When Ni5SiAs (space group P4/mmm) (using the Ni5GaAs cell parameters) is calculated with DFT-HSE06, the electronic density of states near the Fermi level (within about 0.2 eV) is 0.402 states/eV per atom.

When Ca2In3Sn (space group Cm) is calculated with AM05, the electronic density of states near the Fermi level (within about 0.2 eV) is 0.400 states/eV per atom.

We ran r2SCAN+SOC on GaP (space group Fm-3m) (on the lattice of InP) and found that its electronic density of states near the Fermi level (within about 0.2 eV) is 0.649 states/eV per atom and its average Fermi velocity is 7.236 10⁵ m/s.

When In2Ag (space group P63/mmc) is calculated with PBEsol+D3(BJ), the electronic density of states near the Fermi level (within about 0.2 eV) is 0.329 states/eV per atom.

We ran DFT-r2SCAN on LiCuC2 (space group P4/mmm) and found that its electronic density of states near the Fermi level (within about 0.2 eV) is 0.032 states/eV per atom.

We ran BEEF-vdW on LiInCu4 (space group F-43m) and found that its electronic density of states near the Fermi level (within about 0.2 eV) is 0.396 states/eV per atom.

When NiScSi (space group P-62m) (using the ScNiAl cell parameters) is calculated with optPBE-vdW, the electronic density of states near the Fermi level (within about 0.2 eV) is 0.424 states/eV per atom.

We ran r2SCAN-L on Mn3Nb2Ti (space group P4/mmm) (ε_[100] = -1%, uniaxial) and found that its electronic density of states near the Fermi level (within about 0.2 eV) is 0.590 states/eV per atom, its spin polarization near the Fermi level is -37.46 % and its highest spin magnetic moment among all atomic sites is 0.324 Bohr magnetons.